Calculated properties

AlF3/α-AlF3(01-12) with one AlF3 unit added, ligand transfer F* + Sn(acac)2 → acac* + SnF(acac), which hands acac to the added Al atom (originally bonded to 5 F), 1.92 nm² surface cell by ωB97M-V//r²SCAN+rVV10 (remark: not checked against measurements) → energy of the deepest well located, relative to the separated reactants -3.23 eV
fluorinated monoclinic ZrO2(-111), with 18.0 F per nm², ligand transfer F* + AlCl2(CH3) → Cl* + AlFCl(CH3), which hands Cl to a top Zr atom (originally bonded to 5 F and 3 O), 1.33 nm² cell by RPBE//r²SCAN+rVV10 (remark: not checked against measurements; the starting site has a lower form; the surface is metastable, as it has a lower form) → energy of the deepest well located, relative to the separated reactants -0.19 eV, ΔE (most strongly bound state found → separated products) 0.51 eV
InF3(01-12), ligand transfer F* + SiCl3(CH3) → Cl* + SiFCl2(CH3), which hands Cl to a top In atom (originally bonded to 6 F), 1.17 nm² cell by RPBE//r²SCAN+rVV10 (remark: not checked against measurements) → energy of the deepest well located, relative to the separated reactants -0.26 eV, ΔE (most strongly bound state found → separated products) -0.40 eV
fluorinated β-Ga2O3(010), θ(F) = 11.6 nm⁻², ligand transfer F* + SiHCl(CH3)2 → H* + SiFCl(CH3)2, which hands H to a top Ga atom (originally bonded to 3 F and 2 O), 1.37 nm² surface cell by HSE06-D3(BJ)//r²SCAN+rVV10 (remark: not checked against measurements; the surface is metastable, as it has a lower form) → energy of the deepest well located, relative to the separated reactants -1.87 eV, ΔE (most strongly bound state found → separated products) 1.08 eV
fluorinated w-ZnO(10-10) (11.9 F/nm²), ligand transfer F* + MoO2Cl2 → Cl* + MoO2FCl, which hands Cl to a top Zn atom (originally bonded to 4 F and 1 O), 1.34 nm² surface cell by HSE06-D3(BJ)//r²SCAN+rVV10 (remark: not checked against measurements; the surface is metastable, as it has a lower form) → energy of the deepest well located, relative to the separated reactants -1.55 eV
HfF4(100), ligand transfer F* + HBr → Br* + HF, which hands Br to a top Hf atom (originally bonded to 6 F), 1.52 nm² cell by ωB97M-V//r²SCAN+rVV10 (remark: not checked against measurements) → energy of the deepest well located, relative to the separated reactants -0.69 eV, ΔE (most strongly bound state found → separated products) 0.92 eV